Computed values

According to r2SCAN+rVV10, a free-standing (101) film of 8 cation layers cut from polar orthorhombic (Pca21) Hf0.5Zr0.5O2 (polar axis c, Hf and Zr in alternate planes, with 1 × (O replaced by 2 F) on each face per 37 Å² cell) (remark: not checked against measurements) has an energy of the crystal that it was cut from relative to the bulk monoclinic (P21/c) phase of 38.7 meV per cation.
At the one-shot HSE06 on r2SCAN+rVV10 orbitals and geometries level, a free-standing (110) slab of tetragonal (P42/nmc) ZrO<sub>2</sub> with 8 cation layers (indexed on a 3.6 × 3.6 × 5.2 Å cell, bare) (remark: not checked against measurements) shows an energy of the crystal that it was cut from relative to the bulk monoclinic (P21/c) phase of 96.6 meV per cation.